DFT results

compound, space group, case, method, result
ScAg3C, "Pm-3m, #221", -, GGA-PBE, density of states within about 0.2 eV of the Fermi level 0.891 states/eV per atom
gallium-I, -, "[010] axis strained by +2%, remaining dimensions unchanged", GGA-PBEsol, "density of states within about 0.2 eV of the Fermi level 0.214 states/eV per atom; mean Fermi velocity 8.012 10⁵ m/s; energy relative to the unstrained cell 2.968 meV/atom; uniaxial stress, positive in tension 2.449 GPa"